When orthorhombic Sc6MgAg5 (#71) is calculated with r2SCAN meta-GGA (remark: metallic, and in good metals electrons carry most of the heat), the Pugh's ratio B/G is 2.42, the longitudinal sound velocity vL is 4.70 km/s, the transverse wave speed cT is 2.43 km/s, the Debye-averaged speed of sound is 2.72 km/s, the θ_Debye is 296 K and the minimum phonon thermal conductivity is 0.71 W m-1 K-1.
When tetragonal SrRhGeSi2 (#107) is calculated with r2SCAN meta-GGA, the Ge-site Vzz is -7.33 ×10²¹ V/m², the asymmetry parameter η of the Ge EFG tensor is 0.00, the magnitude of e²qQ/h at the Ge site is 34.8 MHz, the highest pure quadrupole resonance frequency of germanium is 5.79 MHz, the Si-site Vzz is 6.01 ×10²¹ V/m² and the asymmetry parameter η of the Si EFG tensor is 0.04.